When hexagonal NiMg2 [P6222] ((11-20) plane strained biaxially by -0.5%) is calculated with PBEsol, the lattice strain perpendicular to the (11-20) planes is 0.325 %.